- Mg2Hg3STe4 (R3m): PET-OMat-S (machine-learned potential) isotropic shear modulus μ (Hill approximation) 9.75 GPa, Young's modulus E in the Hill approximation 26.79 GPa, elastic constant C$_{11}$ 54.51 GPa, elastic constant C$_{12}$ 26.88 GPa, elastic constant C$_{13}$ 23.52 GPa, elastic constant C$_{33}$ 60.08 GPa
- ordered Pb$_{2}$CdSe$_{0.5}$S$_{1.5}$Te (#8): MACE-MPA-0 (machine-learned potential) isotropic shear modulus μ (Hill approximation) 15.38 GPa, Young's modulus E in the Hill approximation 41.32 GPa, highest Γ-point phonon frequency of the simulation cell 216.4 cm^-1, mixing energy relative to Pb$_{2}$CdSe$_{2}$Te and Pb$_{2}$CdS$_{2}$Te in the P3m1 structure 2.142 meV/atom, ν (Hill average) 0.343, polycrystalline longitudinal elastic wave velocity v$_{l}$ 2.969 km/s
- PdPtSn$_{2}$S$_{8}$ (#2): PET-OMAD-S+D3(BJ) (machine-learned potential) isotropic shear modulus μ (Hill approximation) 31.49 GPa, Young's modulus E in the Hill approximation 80.46 GPa, highest Γ-point phonon frequency of the simulation cell 341.3 cm^-1, mixing energy relative to PdSnS$_{4}$ and PtSnS$_{4}$ in the C2/m structure 0.607 meV/atom, ν (Hill average) 0.278
- LaYSc$_{2}$Au$_{4}$In$_{4}$ (#12): PET-OMAD-S (machine-learned potential) isotropic shear modulus μ (Hill approximation) 28.28 GPa, Young's modulus E in the Hill approximation 76.01 GPa, ν (Hill average) 0.344, polycrystalline longitudinal elastic wave velocity v$_{l}$ 3.460 km/s, polycrystalline transverse sound velocity 1.689 km/s, θ$_{D}$^el 202.1 K
- Zr3Se3S2Te (P1): rVV10 isotropic shear modulus μ (Hill approximation) 20.71 GPa, Young's modulus E in the Hill approximation 51.30 GPa, ν (Hill average) 0.238
- TaCu (Cmcm): MACE-MPA-0 (machine-learned potential) isotropic shear modulus μ (Hill approximation) 46.60 GPa, Young's modulus E in the Hill approximation 126.9 GPa, ν (Hill average) 0.362, polycrystalline longitudinal elastic wave velocity v$_{l}$ 4.004 km/s, polycrystalline transverse sound velocity 1.863 km/s, θ$_{D}$^el 252.6 K
- NaBeSb (P-6m2): GGA-PBEsol isotropic shear modulus μ (Hill approximation) 19.40 GPa, Young's modulus E in the Hill approximation 49.26 GPa, elastic constant C$_{11}$ 121.9 GPa, elastic constant C$_{12}$ 34.41 GPa, elastic constant C$_{13}$ 4.08 GPa, elastic constant C$_{33}$ 43.59 GPa
- Sn$_{3}$Ge$_{3}$S$_{3}$Te$_{2}$Se (#8): PET-MAD-S 1.6 (machine-learned potential) isotropic shear modulus μ (Hill approximation) 16.99 GPa, Young's modulus E in the Hill approximation 42.16 GPa, highest Γ-point phonon frequency of the simulation cell 225.6 cm^-1, mixing energy relative to SnGeSTe and SnGeSSe in the R3m structure 0.340 meV/atom, ν (Hill average) 0.241, polycrystalline longitudinal elastic wave velocity v$_{l}$ 3.083 km/s
- Sc$_{3}$S (#63): PET-OMAD-S (machine-learned potential) isotropic shear modulus μ (Hill approximation) 44.41 GPa, Young's modulus E in the Hill approximation 111.1 GPa, ν (Hill average) 0.251, polycrystalline longitudinal elastic wave velocity v$_{l}$ 6.072 km/s, polycrystalline transverse sound velocity 3.500 km/s, θ$_{D}$^el 432.7 K
- Ti6Al3CN2 (C2/m): PET-OMAD-S (machine-learned potential) isotropic shear modulus μ (Hill approximation) 79.98 GPa, Young's modulus E in the Hill approximation 199.5 GPa, ν (Hill average) 0.247, polycrystalline longitudinal elastic wave velocity v$_{l}$ 7.446 km/s, polycrystalline transverse sound velocity 4.316 km/s, θ$_{D}$^el 604.1 K
- TiRuAl (Cmcm): MACE-MPA-0 (machine-learned potential) isotropic shear modulus μ (Hill approximation) 56.40 GPa, Young's modulus E in the Hill approximation 150.1 GPa, ν (Hill average) 0.331, polycrystalline longitudinal elastic wave velocity v$_{l}$ 5.910 km/s, polycrystalline transverse sound velocity 2.972 km/s, θ$_{D}$^el 400.2 K
- Ti$_{6}$InSn (#200): PET-OMAD-S (machine-learned potential) isotropic shear modulus μ (Hill approximation) 34.91 GPa, Young's modulus E in the Hill approximation 94.62 GPa, elastic constant C$_{11}$ 185.3 GPa, elastic constant C$_{12}$ 70.82 GPa, elastic constant C$_{44}$ 24.79 GPa, ν (Hill average) 0.355
- titanium diselenide (#227): PET-OMAD-S (machine-learned potential) isotropic shear modulus μ (Hill approximation) 25.39 GPa, Young's modulus E in the Hill approximation 64.59 GPa, elastic constant C$_{11}$ 74.22 GPa, elastic constant C$_{12}$ 33.70 GPa, elastic constant C$_{44}$ 29.53 GPa, ν (Hill average) 0.272
- InGa$_{5}$P$_{6}$ (#146): PET-MAD-S 1.6 (machine-learned potential) isotropic shear modulus μ (Hill approximation) 46.51 GPa, Young's modulus E in the Hill approximation 116.1 GPa, elastic constant C$_{11}$ 144.4 GPa, elastic constant C$_{12}$ 50.92 GPa, elastic constant C$_{13}$ 32.39 GPa, elastic constant C$_{33}$ 170.2 GPa
- Sr$_{2}$CaAlN$_{3}$ (#123): SevenNet-l3i5 (machine-learned potential) isotropic shear modulus μ (Hill approximation) 29.47 GPa, Young's modulus E in the Hill approximation 76.73 GPa, elastic constant C$_{11}$ 111.2 GPa, elastic constant C$_{12}$ 28.84 GPa, elastic constant C$_{13}$ 54.30 GPa, elastic constant C$_{33}$ 83.44 GPa
- Mg$_{4}$Sc$_{4}$ZnAg (#65): SevenNet-l3i5 (machine-learned potential) (remark: doubtful: it relaxed to a cell whose proportions differ from the given one's by over 8%) isotropic shear modulus μ (Hill approximation) 16.94 GPa, Young's modulus E in the Hill approximation 45.32 GPa, ν (Hill average) 0.338, polycrystalline longitudinal elastic wave velocity v$_{l}$ 4.541 km/s, polycrystalline transverse sound velocity 2.246 km/s, θ$_{D}$^el 266.8 K
- CsBaHgSb (#216): PET-MAD-S 1.6+D3(BJ) (machine-learned potential) isotropic shear modulus μ (Hill approximation) 11.27 GPa, Young's modulus E in the Hill approximation 29.21 GPa, elastic constant C$_{11}$ 34.19 GPa, elastic constant C$_{12}$ 18.62 GPa, elastic constant C$_{44}$ 14.45 GPa, ν (Hill average) 0.295
- ordered Ba$_{0.5}$Sr$_{0.5}$LuSe$_{3}$ (#8): GGA-PBEsol isotropic shear modulus μ (Hill approximation) 14.85 GPa, Young's modulus E in the Hill approximation 38.33 GPa, ν (Hill average) 0.291, polycrystalline longitudinal elastic wave velocity v$_{l}$ 2.939 km/s, polycrystalline transverse sound velocity 1.597 km/s
- Al$_{6}$PAs$_{4}$Sb (#156): PET-OMat-S (machine-learned potential) isotropic shear modulus μ (Hill approximation) 36.46 GPa, Young's modulus E in the Hill approximation 92.12 GPa, elastic constant C$_{11}$ 116.5 GPa, elastic constant C$_{12}$ 43.76 GPa, elastic constant C$_{13}$ 32.33 GPa, elastic constant C$_{33}$ 134.3 GPa
- Be4Zn4S7Se (P3m1): PET-OMat-S+D3(BJ) (machine-learned potential) isotropic shear modulus μ (Hill approximation) 43.83 GPa, Young's modulus E in the Hill approximation 111.9 GPa, elastic constant C$_{11}$ 140.5 GPa, elastic constant C$_{12}$ 56.34 GPa, elastic constant C$_{13}$ 43.93 GPa, elastic constant C$_{33}$ 185.1 GPa
- ordered Mg$_{0.2}$Cd$_{0.2}$Zn$_{0.6}$S$_{0.2}$Se$_{0.8}$ (#8): MACE-MPA-0 (machine-learned potential) isotropic shear modulus μ (Hill approximation) 21.03 GPa, Young's modulus E in the Hill approximation 55.51 GPa, highest Γ-point phonon frequency of the simulation cell 293.6 cm^-1, mixing energy relative to Mg$_{2}$Zn$_{3}$SSe$_{4}$ and Cd$_{2}$Zn$_{3}$SSe$_{4}$ in the Cm structure 5.101 meV/atom, ν (Hill average) 0.320, polycrystalline longitudinal elastic wave velocity v$_{l}$ 4.179 km/s
- Na$_{2}$Mg$_{2}$Si$_{2}$O$_{7}$ (#162): MACE-MPA-0 (machine-learned potential) isotropic shear modulus μ (Hill approximation) 53.41 GPa, Young's modulus E in the Hill approximation 138.4 GPa, elastic constant C$_{11}$ 213.6 GPa, elastic constant C$_{12}$ 73.23 GPa, elastic constant C$_{13}$ 43.36 GPa, elastic constant C$_{33}$ 268.1 GPa
- Mg$_{2}$HgZn$_{3}$O$_{6}$ (#156): GGA-PBEsol isotropic shear modulus μ (Hill approximation) 33.61 GPa, Young's modulus E in the Hill approximation 92.51 GPa, elastic constant C$_{11}$ 177.9 GPa, elastic constant C$_{12}$ 99.40 GPa, elastic constant C$_{13}$ 85.98 GPa, elastic constant C$_{33}$ 226.1 GPa
- ordered Hf$_{0.5}$Ti$_{0.5}$O$_{2}$ (#13): GGA-PBEsol isotropic shear modulus μ (Hill approximation) 50.49 GPa, Young's modulus E in the Hill approximation 139.4 GPa, ν (Hill average) 0.381, polycrystalline longitudinal elastic wave velocity v$_{l}$ 6.397 km/s, polycrystalline transverse sound velocity 2.809 km/s
- BaSiSe$_{3}$ (#12): PET-MAD-S 1.6 (machine-learned potential) isotropic shear modulus μ (Hill approximation) 12.74 GPa, Young's modulus E in the Hill approximation 33.08 GPa, ν (Hill average) 0.298, polycrystalline longitudinal elastic wave velocity v$_{l}$ 3.111 km/s, polycrystalline transverse sound velocity 1.668 km/s, θ$_{D}$^el 180.1 K
- V$_{7}$Ir (#139): PET-OMat-S (machine-learned potential) isotropic shear modulus μ (Hill approximation) 66.38 GPa, Young's modulus E in the Hill approximation 179.6 GPa, elastic constant C$_{11}$ 285.7 GPa, elastic constant C$_{12}$ 186.0 GPa, elastic constant C$_{13}$ 139.6 GPa, elastic constant C$_{33}$ 328.7 GPa
- ordered In$_{0.4}$Ga$_{0.2}$Al$_{0.4}$P$_{0.6}$Sb$_{0.4}$ (#8): MACE-MPA-0 (machine-learned potential) isotropic shear modulus μ (Hill approximation) 29.43 GPa, Young's modulus E in the Hill approximation 76.86 GPa, highest Γ-point phonon frequency of the simulation cell 401.4 cm^-1, mixing energy relative to Ga$_{3}$Al$_{2}$P$_{3}$Sb$_{2}$ and In$_{3}$Al$_{2}$P$_{3}$Sb$_{2}$ in the Imm2 structure -3.257 meV/atom, ν (Hill average) 0.306, theoretical Vickers hardness (H$_{v}$, empirical model) 4.443 GPa
- Pt$_{7}$Ga (#225): PET-OMat-S (machine-learned potential) isotropic shear modulus μ (Hill approximation) 40.90 GPa, Young's modulus E in the Hill approximation 115.7 GPa, elastic constant C$_{11}$ 256.3 GPa, elastic constant C$_{12}$ 210.0 GPa, elastic constant C$_{44}$ 59.89 GPa, ν (Hill average) 0.414
- ZrTiNiSi$_{3}$ (#38): PET-OMat-S (machine-learned potential) isotropic shear modulus μ (Hill approximation) 61.30 GPa, Young's modulus E in the Hill approximation 158.5 GPa, ν (Hill average) 0.293, polycrystalline longitudinal elastic wave velocity v$_{l}$ 6.375 km/s, polycrystalline transverse sound velocity 3.449 km/s, θ$_{D}$^el 463.2 K
- In2Ga5As7 (I-4m2): GGA-PBEsol isotropic shear modulus μ (Hill approximation) 36.45 GPa, Young's modulus E in the Hill approximation 91.94 GPa, elastic constant C$_{11}$ 118.8 GPa, elastic constant C$_{12}$ 25.40 GPa, elastic constant C$_{13}$ 47.45 GPa, elastic constant C$_{33}$ 98.78 GPa
- MgScZnSn (F-43m): PET-OMAD-S (machine-learned potential) isotropic shear modulus μ (Hill approximation) 10.11 GPa, Young's modulus E in the Hill approximation 28.72 GPa, elastic constant C$_{11}$ 61.47 GPa, elastic constant C$_{12}$ 58.99 GPa, elastic constant C$_{44}$ 28.04 GPa, ν (Hill average) 0.420
- HfScSi (#46): PET-OMat-S (machine-learned potential) isotropic shear modulus μ (Hill approximation) 63.29 GPa, Young's modulus E in the Hill approximation 157.1 GPa, ν (Hill average) 0.241, polycrystalline longitudinal elastic wave velocity v$_{l}$ 5.067 km/s, polycrystalline transverse sound velocity 2.959 km/s, θ$_{D}$^el 364.5 K